## Ga-Zn-O in the amorphous phase (Ga:Zn at. ratio 1:5), Zn atom (bonded to 4 O; 3.55 Å from the defect) at an O vacancy (charge 0; the missing O was bonded to 1 Ga and 3 Zn; nearest metals Zn at 1.3 Å, Zn at 1.6 Å, Zn at 1.8 Å, Ga at 2.3 Å and Zn at 3.3 Å)
HSE06 on r2SCAN geometries results
remark: such values missed their lab check; a learned potential made the glass
quadrupole coupling C_Q of ⁶⁷Zn: 19.0 MHz